Formula, Symmetry, Case, Functional, Remark, Result
decomposition of surface-bound RuO3 to surface-bound RuO2 and O on Ru(0001) with 7.9 coadsorbed CO per nm², -, 1.02 nm² surface supercell, harmonic transition-state theory on RPBE//rev-vdW-DF2, any barrier to entering the layer is left out, "common logarithm of the reaction probability per surface collision from the gas phase at 300 °C, layer blocking not included 0.0"
"Si(100)-(2×1), with one H on each dimer atom", -, "reaction Si-H* + Ge2H6 → Si-GeH3* + GeH4, 1.18 nm² cell", ωB97M-V//r²SCAN+rVV10 with a CCSD(T) cluster correction, r2SCAN+rVV10 missed its lab check on barriers, ETS relative to the separated reactants 2.33 eV
β-Si3N4(0001) surface with 6.0 NH2/nm² and 6.0 NH/nm², -, "reaction N-SiH3* + H → N-SiH2* + H2 (hydrogen abstraction by a radical; following N-H* + SiH3(NiPr2) → N-SiH3* + HNiPr2; the grafted Si is bonded to one NH of the surface), surface cell area 1.50 nm²", HSE06-D3(BJ)//r²SCAN+rVV10, not checked against measurements, "energy change on going from the separated reactants to the separated products -0.64 eV; E(adsorbed products) − E(separated reactants), before desorption -0.71 eV; product desorption energy 0.07 eV"
gas-phase reaction Al(CH3)2F → Al(CH2)F + CH4, -, -, r²SCAN-D4//PBE0-D3(BJ), the same calculation in ωB97M-V missed its lab check on main-group barriers, Eyring activation enthalpy at 298 K (single step) 319.0 kJ/mol
1T-hafnium disulfide, P-3m1, "Ge-on-Hf substitution, μi = μi(pure element) for every species", rev-vdW-DF2 with HSE06 band edges, not checked against measurements, formation energy ΔEf with the Fermi level at the center of the bandgap 4.76 eV; most stable charge state with the Fermi level at midgap 0.00 e
elementary step Mo(NH3)F2* → Mo(NH2)(HF)F* on β-Mo2N(001) with Mo/N termination, -, -, harmonic transition-state theory on rev-vdW-DF2, this method missed its lab check on barriers, log10 kf(200 °C) in s⁻¹ 2.3; log10 kf(300 °C) in s⁻¹ 4.0; log10 kf(400 °C) in s⁻¹ 5.2; common logarithm of the rate constant of the back reaction in s⁻¹ at 300 °C 11.2
"fluorinated monoclinic HfO2(-111), with 18.3 F per nm²", -, "reaction Hf* + 4 F* + CH3CN(g) → Hf vacancy + HfF4(CH3CN)(g) at a top Hf atom (originally bonded to already come out onto the surface, 6.3 Å from its site, and has 6 F), in a rebuilt form of the surface, 1.31 nm² cell", r²SCAN+rVV10, "not checked against measurements; the surface has many rebuilt forms, and lower ones may exist; the surface is metastable, as it has a lower form", "overall reaction energy, normalized per atom removed 1.99 eV"
perovskite (SrTiO3)_8 containing 1 Ti-site Sc and 1 O-site F, -, "most stable configuration found, fully relaxed, monoclinic Cm, pseudocubic a ≤ b ≤ c", PBEsol on r²SCAN+rVV10 geometries, not checked against measurements, mean Z*aa(Sc) 5.38 e; ⟨Z*bb⟩ of Sc 5.38 e; mean Born effective charge Z*cc of Sc 3.98 e; mean Z*aa(O) -3.13 e; ⟨Z*bb⟩ of O -3.13 e; mean Born effective charge Z*cc of O -2.90 e
clean (100) surface of TiN, -, "reaction MoCl5 → MoCl4* + Cl* at a full inhibitor layer of acetylacetone (enol) (bound by Hacac → C5H7O2* + ½ H2; 3.4 per nm²), less one molecule per cell,, lateral cell area 1.78 nm², under 10 Pa of gas", transition-state theory on optB88-vdW//r²SCAN+rVV10, not checked against measurements; an unconfirmed saddle; with estimated vibrations, "log10 of the net rate per site in s⁻¹ at 250 °C, ignoring competing reactions 4.1; log10 of the net rate per site in s⁻¹ at 400 °C, ignoring competing reactions 4.1; log10 of the net rate per site in s⁻¹ at 550 °C, ignoring competing reactions 4.0"
low-density amorphous structure of InGaZnO4 at 5.24 grams per cubic centimetre, -, "O atom (bonded to 1 Ga and 3 Zn at 1.88 to 2.14 Å), undefected host, quenched structure no. 8", HSE06 on r²SCAN geometries, such values missed their lab check; a learned potential made the glass, ¹⁷O C_Q 2.16 MHz
scission of surface-bound COOH into surface-bound CO and OH on the Al/Sc termination of Al3Sc(111), -, -, optB88-vdW//rev-vdW-DF2, not checked against measurements, ΔE of reaction with adsorbates at infinite separation -1.18 eV
GaMe3 adsorbed on α-cristobalite SiO2(101) with 2.4 OSiMe3 and 2.4 OH per nm², -, "coverage 0.61 per nm², intact", r²SCAN+rVV10, "distant slab atoms move, so it may depend on the cell's size; one of several forms of this termination", "E_def(surface) 0.33 eV; deformation energy of the adsorbate 0.12 eV; adsorbate-surface interaction energy E_int at the adsorbed geometry -1.13 eV; E_ads,nl (nonlocal dispersion part of the adsorption energy) -0.55 eV"
freestanding 1T-ZrSe2 monolayer with one Cl adatom, -, -, rev-vdW-DF2, depends on the cell's size; one charge is never the lowest in HSE06 (negative U); such values missed their lab check, (+1/0) CTL above the VBM -0.25 eV; (+1/0) CTL below the CBM 0.70 eV; ε(+1/0) − E_vac -6.01 eV
interstitial H near the interface of Al2O3 on Si(001), -, "0.2 Å into the Si from interface 2, the lower (001) face of Si against Al2O3, bonded to 1 O at charge +1, bonded to 1 Si at charge -1", TASK, one site in one model; a metastable level in HSE06; not converged with the cell's size; its depth differs with its charge; the same calculation in HSE06 missed its lab check, energy of the +1/0 charge transition level above the valence-band maximum of silicon 0.38 eV
SiI3OH* dissociation to SiI2OH* + I* over the hexagonal MoSi2(10-11) surface with Si termination, -, -, harmonic transition-state theory on RPBE//rev-vdW-DF2, "the reactant is unbound in this method, so this means little", log10 kf(200 °C) in s⁻¹ 2.8; log10 kf(300 °C) in s⁻¹ 4.5; log10 kf(400 °C) in s⁻¹ 5.7
TaBr2* → TaBr* + Br* on the Si-terminated TaSi2(10-12) surface, -, -, rev-vdW-DF2, -, tantalum-bromine distance in the activated complex (bond being broken) 3.45 Å; magnitude of the imaginary frequency at the transition state in the rigid-slab approximation 49 cm-1; net charge on the adsorbate at the saddle point (Bader partitioning) 0.07 e; ZPE difference between transition state and initial state -0.01 eV
"W/1H-WS2 free-standing monolayer with one S2 double vacancy, both S atoms of a column removed (one W atom)", -, -, rev-vdW-DF2 on r²SCAN+rVV10 geometries, not checked against measurements, out-of-plane migration barrier through the layer from the landing site 3.23 eV
La on Al's site in a stack of amorphous Al2O3 between W(110) electrodes with 6.2 more O per nm², -, "2.9 Å from the electrode's outer plane at interface 1, at a site bonded to 4 O, 8.8×10¹³ per cm²", HSE, one site in one model; includes a wider rearrangement of the stack; a hybrid's energy for a metal is a doubtful reference; not checked against measurements, formation energy at the electrode's Fermi level (against double hcp La and fcc Al) 0.06 eV
Si2Cl6 on fluorinated alpha-Al2O3(0001) with 15.3 bridge-bonded F per nm², -, "undissociated, 0.73 molecules/nm²", HSE06-D3//r²SCAN+rVV10, not checked against measurements, "adsorption energy, defined as E(adsorbate/surface) − E(surface) − E(free adsorbate) -0.60 eV"
Sc9Ni5Ge8, Immm, "r2SCAN structure, axes a < b < c", r²SCAN, -, G/A (ballistic) across (001) 0.149 ×10¹⁵ S/m²; G/A (ballistic) across (100) 0.421 ×10¹⁵ S/m²; G/A (ballistic) across (010) 0.227 ×10¹⁵ S/m²; G/A (ballistic) across (110) 0.397 ×10¹⁵ S/m²; G/A (ballistic) across (101) 0.415 ×10¹⁵ S/m²; G/A (ballistic) across (011) 0.222 ×10¹⁵ S/m²
clean Cu(111) surface, -, "C atom (in CCl2; bonded to 2 Cl) of reacted CCl4 (split into CCl2 (on Cu) and 2 × Cl (on Cu)), surface concentration Γ = 1.14 nm⁻²", r²SCAN ΔSCF on r²SCAN+rVV10 geometries, not checked against measurements; other products may be lower, "ΔBE(C 1s) vs. C bonded to 4 Cl in gas-phase CCl4, after adding the work function Φ of the adsorbate-free surface -7.76 eV; initial-state contribution to ΔCEBE(C 1s) w.r.t. C bonded to 4 Cl in an isolated CCl4 molecule, with the work function φ of the adsorbate-free slab added -2.92 eV; final-state (FS) term of the C 1s CLS (ref. C bound to 4 Cl in CCl4 gas, adsorbate-free surface WF added) -4.84 eV"
breakup of the free negative ion CBrI2⁻ into CI2⁻ and Br fragments, -, -, ωB97M-V//ωB97X-D3(BJ), not checked against measurements, 0 K dissociation energy 2.59 eV
monoclinic (P21/c) HfO2 with In on 3.12% of the cation sites and Ta on 3.12% of the cation sites, -, "stress-free, one quasi-random Hf30InTaO64 cell", DFT-LDA, not checked against measurements, average high-frequency dielectric constant ε∞ 5.01
"CSL Σ=3 asymmetric tilt boundary in fcc Rh, with (55-1) of one grain facing (117) of the other and a common [1-10] tilt axis", -, -, r²SCAN + Landauer transport, this method missed its lab check, "RA product 0.305 fΩ m²; mean reflection coefficient for electrons arriving from the (55-1) grain 40.9 %; mean reflection coefficient for electrons arriving from the (117) grain 42.5 %; area-normalised Landauer conductance, G/A 1.365 ×10¹⁵ S/m²"